Ga2 Hf1 Ti2 (space group P4/mbm, No. 127), (100) slab, 3.6 Å film by rev-vdW-DF2 => average DOS within approximately ±0.2 eV of the Fermi level 1.450 states/eV per atom
Ba2 Cu1 O4 (space group I4/mmm, No. 139) by rev-vdW-DF2 => average DOS within approximately ±0.2 eV of the Fermi level 0.585 states/eV per atom
Ge1 Pt1 Sb1 (space group P21/c, No. 14), (010) slab, 9.7 Å film by r²SCAN => average DOS within approximately ±0.2 eV of the Fermi level 0.439 states/eV per atom
In1 S2 Te1 (space group R-3m, No. 166), (11-20) slab, 5.7 Å film by DFT-LDA (remark: doubtful: the k-mesh, or the interpolation on it, may be too coarse) => average DOS within approximately ±0.2 eV of the Fermi level 0.293 states/eV per atom
NbRu5Al4 (space group P4/mmm) by r²SCAN+D3(BJ)-ATM => average DOS within approximately ±0.2 eV of the Fermi level 0.567 states/eV per atom
Al3 Ir1 Rh2 (space group P4/mmm, No. 123), (110) slab, 8.4 Å film by GGA-PBEsol => average DOS within approximately ±0.2 eV of the Fermi level 0.419 states/eV per atom
hcp silver, (10-11) slab, 8.8 Å film by BLYP => average DOS within approximately ±0.2 eV of the Fermi level 0.278 states/eV per atom
Cu1 In2 Ni2 (space group P-3m1, No. 164) by DFT-LDA => average DOS within approximately ±0.2 eV of the Fermi level 0.573 states/eV per atom
Ta3B2 (space group P4/mbm), (101) surface, 8.7 Å film by GGA-PBEsol => average DOS within approximately ±0.2 eV of the Fermi level 0.496 states/eV per atom
Ti4BiN2S (space group P-6m2), (11-20) surface, 4.8 Å film by HSE => average DOS within approximately ±0.2 eV of the Fermi level 0.391 states/eV per atom
Ag1 Mg1 Sr1, (100) slab, about 9 Å thick (on the ordered crystal's own axes), with Cd for the outermost Ag by GGA-PBEsol => average DOS within approximately ±0.2 eV of the Fermi level 0.798 states/eV per atom
Hf2TiNi (space group P4/mmm), (110) surface, 11.0 Å film by r²SCAN => average DOS within approximately ±0.2 eV of the Fermi level 1.074 states/eV per atom
Heusler ScCu2Ga by WC => average DOS within approximately ±0.2 eV of the Fermi level 0.339 states/eV per atom, ⟨vF⟩ 6.173 10⁵ m/s
In2 Pd1 Zr1 (space group P4/mmm, No. 123), (110) slab, 4.5 Å film by HSE => average DOS within approximately ±0.2 eV of the Fermi level 0.781 states/eV per atom
AlB2-type BaGa2, (11-20) slab, 4.4 Å film by GGA-PBEsol (remark: doubtful) => average DOS within approximately ±0.2 eV of the Fermi level 0.556 states/eV per atom
Ba2 Bi3 O2 Sr4 (space group I4/mmm, No. 139), (101) slab, 9.9 Å film by r²SCAN => average DOS within approximately ±0.2 eV of the Fermi level 0.722 states/eV per atom
Ca1 La1 Se2 (space group I41/amd, No. 141), (001) slab, 17.8 Å film by DFT-LDA (remark: doubtful: the k-mesh, or the interpolation on it, may be too coarse) => average DOS within approximately ±0.2 eV of the Fermi level 0.367 states/eV per atom
Sc4InGaN2 (space group P-6m2) by GGA-PBEsol => average DOS within approximately ±0.2 eV of the Fermi level 0.524 states/eV per atom, isotropic shear modulus μ (Hill approximation) 76.50 GPa, Hill-averaged Young's modulus 187.1 GPa, elastic constant C11 223.4 GPa, elastic constant C12 64.51 GPa, elastic constant C13 54.36 GPa
Ag1 Gd1 Si1 (space group P-62m, No. 189) by HSE => average DOS within approximately ±0.2 eV of the Fermi level 0.107 states/eV per atom, spin polarisation in the vicinity of the Fermi level 7.90 %, maximum local spin moment 7.084 μB
La3 P2 (space group R-3m, No. 166) by HSE => average DOS within approximately ±0.2 eV of the Fermi level 0.750 states/eV per atom
Mg2 Pd8 Pt3 (space group P-1, No. 2), (010) slab, 5.9 Å film by r²SCAN => average DOS within approximately ±0.2 eV of the Fermi level 1.209 states/eV per atom
Pd7Au3 (space group C2/m) by HSE => average DOS within approximately ±0.2 eV of the Fermi level 0.578 states/eV per atom
Ir1 La3 Ni2 Sn3 (space group P-62m, No. 189), (10-10) slab, 6.4 Å film by HSE => average DOS within approximately ±0.2 eV of the Fermi level 0.474 states/eV per atom
TiZn3, (0001) film, about 8 Å thick by SCAN+rVV10 => average DOS within approximately ±0.2 eV of the Fermi level 0.773 states/eV per atom
La2 Zn2 Zr3 (space group R3m, No. 160), (11-20) slab, 10.2 Å film by GGA-PBEsol => average DOS within approximately ±0.2 eV of the Fermi level 1.141 states/eV per atom
V3Ir (space group Fm-3m), (110) surface, 10.5 Å film by HSE => average DOS within approximately ±0.2 eV of the Fermi level 0.643 states/eV per atom
CaLaRh4In2 (space group P-6m2) by r²SCAN => average DOS within approximately ±0.2 eV of the Fermi level 0.547 states/eV per atom
Cu1 Ga1 Y2 (space group Fm-3m, No. 225), (110) slab, 12.3 Å film by r²SCAN (remark: doubtful) => average DOS within approximately ±0.2 eV of the Fermi level 0.533 states/eV per atom
BaYPt2 (space group P4/mmm), (110) surface, 10.1 Å film by HSE12 (remark: doubtful) => average DOS within approximately ±0.2 eV of the Fermi level 0.384 states/eV per atom
Cu2 La1 P2 (space group I4/mmm, No. 139), (100) slab, 3.9 Å film by GGA-PBEsol => average DOS within approximately ±0.2 eV of the Fermi level 0.353 states/eV per atom
Pt1 Te5, (100) slab, about 10 Å thick, with S for the outermost Te by GGA-PBEsol => average DOS within approximately ±0.2 eV of the Fermi level 0.431 states/eV per atom
Al1 Ca1 Cu1 (space group Pnma, No. 62), (100) slab, 10.5 Å film by WC => average DOS within approximately ±0.2 eV of the Fermi level 0.476 states/eV per atom